{"compound": "ZrTiNbN3", "space_group": "I4mm", "system": "+1% biaxial strain in the (001) plane, other dimensions held", "method": "PBE", "density of states within about 0.2 eV of the Fermi level [states/eV per atom]": 0.450, "energy relative to the unstrained cell [meV/atom]": 4.377, "mean in-plane stress, positive in tension [GPa]": 6.505}